Calculated properties

[r2SCAN with a full core hole] amorphous InGaZnO4 of low density (5.53 g/cm³), O atom (neighbours Ga at 1.85 Å (which has 4 O), Zn at 1.87 Å (3 O), Ga at 2.13 Å (5 O), In at 2.28 Å (6 O)), defect-free, quenched sample 3, 1 eV broadening, energy scale calibrated to ZnO's measured peak (remark: not checked against measurements; a learned potential made the glass): O K-edge XAS peak cross-section (1st of 2 peaks) = 1.18 Mb, oxygen K-edge photoabsorption cross section at peak 2 of 2 = 0.93 Mb
[RPBE//rev-vdW-DF2] the reaction Ni(CH3CH(CH3)NC(CH3)NC(CH3)CH3)* → Ni* + CH3CH(CH3)NC(CH3)NC(CH3)CH3* on Ni-terminated δ-Ni2Si(100) (axes b < a < c): activation barrier relative to the adsorbed reactant = 0.35 eV
[LAK] orthorhombic Ba (Cmcm), r²SCAN geometry, a < c < b setting (remark: the structure isn't fully relaxed; the lattice has imaginary phonons at 295 K in one or more functionals): Fermi velocity averaged over the Fermi surface = 3.11 ×10⁵ m/s
[rev-vdW-DF2] substitutional As at the Mo site 4.6 Å below the Mo/Si-terminated (110) surface of tetragonal MoSi2 (remark: this method missed its lab check on pure metals): formation energy of substitutional As at the Mo site relative to AsH3(g) − 3/2 H2(g) and Mo(s) = 4.11 eV